Calculated properties

formula & symmetry & system & functional & result \\
\hline
ordered Ga$_{0.5}$Al$_{0.5}$P$_{0.5}$Sb$_{0.5}$ & Pmm2 & strained +2.25% in shear between [010] and [001] & PET-OMAD-S (machine-learned potential) & strain energy E$_s$ 1.645 meV/atom; shear stress σ$_s$ 0.959 GPa \\
IrPtGe$_2$ & Pmn2$_1$ & -0.8% (001) biaxial strain & PET-OMat-S (machine-learned potential) & strain energy E$_s$ 1.756 meV/atom; direction-averaged in-plane stress σ$_{ip}$ (positive for tension) -2.167 GPa \\
4H-Ge & P63/mmc & +3% biaxial strain in the (0001) plane & GFN1-xTB (tight binding) & strain energy E$_s$ 17.48 meV/atom; direction-averaged in-plane stress σ$_{ip}$ (positive for tension) 3.518 GPa \\
ordered WS$_{1.5}$Te$_{0.5}$ & Imm2 & +2.4% (010) biaxial strain & MACE-MPA-0+D3(BJ) (machine-learned potential) & strain energy E$_s$ 15.03 meV/atom; direction-averaged in-plane stress σ$_{ip}$ (positive for tension) 4.994 GPa \\
BN & - & sheet, +0.8% biaxial strain in its plane & PET-OMat-S+D3(BJ) (machine-learned potential) & strain energy E$_s$ 3.752 meV/atom; mean in-plane stress (σ$_{xx}$ + σ$_{yy}$)/2 (negative in compression) 2.697 N/m \\
Cu2O & Pn-3m & -1.2% biaxial strain in the (111) plane & PBE & strain energy E$_s$ 0.495 meV/atom; direction-averaged in-plane stress σ$_{ip}$ (positive for tension) -0.418 GPa \\
Cu$_2$PbGeS$_4$ & I$\bar{4}$ & +2.4% biaxial strain parallel to (001), zero out-of-plane strain & PET-MAD-S 1.6 (machine-learned potential) & strain energy E$_s$ 9.338 meV/atom; direction-averaged in-plane stress σ$_{ip}$ (positive for tension) 2.724 GPa \\
ordered Ga$_{0.75}$Al$_{0.25}$N & P$\bar{4}$3m & +1.6% (001) biaxial strain & vdW-DF & strain energy E$_s$ 4.120 meV/atom; direction-averaged in-plane stress σ$_{ip}$ (positive for tension) 3.465 GPa \\
scheelite calcium wolframate & - & -3% biaxial strain parallel to (001), zero out-of-plane strain & MACE-MPA-0 (machine-learned potential) & strain energy E$_s$ 16.28 meV/atom; direction-averaged in-plane stress σ$_{ip}$ (positive for tension) -7.045 GPa \\
Ir$_3$Ni$_5$Ge$_2$Si$_6$ & Pm & +2% (001) biaxial strain & PET-OMat-S (machine-learned potential) & strain energy E$_s$ 7.855 meV/atom; direction-averaged in-plane stress σ$_{ip}$ (positive for tension) 4.544 GPa \\
ordered Mg$_{0.5}$Zn$_{0.5}$O & R$\bar{3}$m & -0.75% (0001) biaxial strain & PET-OMat-S (machine-learned potential) & strain energy E$_s$ 1.182 meV/atom; direction-averaged in-plane stress σ$_{ip}$ (positive for tension) -2.569 GPa \\
Mo6CoAg & Pm-3 & +0.8% biaxial strain in the (001) plane & SevenNet-l3i5 (machine-learned potential) & strain energy E$_s$ 2.572 meV/atom; direction-averaged in-plane stress σ$_{ip}$ (positive for tension) 3.285 GPa \\